Computed values

1. Zr5CTe3 (Cmmm): GGA-PBEsol net magnetic moment 0.00 μB/atom
2. Li7Be4Mo9Si14N36 (Cm): r2SCAN+rVV10 density 4.62 g/cm³, energy above competing phases 16 meV/atom, cohesive energy 5.76 eV/atom, states at Fermi level 0.04 per eV per atom
3. Ba15Sr8EuAs16 (P1): r2SCANh density 4.15 g/cm³, energy above competing phases 49 meV/atom
4. Ge2O3 (R-3): r²SCAN volume 13.9 Å³/atom
5. Li3Ti8B18 (P-6m2): r2SCAN+rVV10 density 3.68 g/cm³, energy above competing phases 6 meV/atom, cohesive energy 6.40 eV/atom, states at Fermi level 0.10 per eV per atom
6. W2Co3Ge (P6_3/mmc): GGA-PBEsol bulk modulus 299 GPa
7. Ti11IrO24 (P2): r2SCAN+U formation energy -3.08 eV/atom
8. In3N (Imm2): LDA bulk modulus 52 GPa
9. Cd2SiO4 (Fddd), interstitial H: a hydrogen-like model (on r2SCAN's band mass) (remark: a hydrogen-like estimate) defect's donor level, below the conduction-band bottom 0.04 eV, defect's deepest level, from the nearer band edge 0.04 eV
10. KHf12B16Bi7 (R3m): r2SCAN+rVV10 formation energy -0.77 eV/atom
11. ZrNiAu2 (Pmmn): r²SCAN net magnetic moment 0.00 μB/atom
12. Be3B2O3N2 (R3m): r²SCAN calculated least direct gap 7.28 eV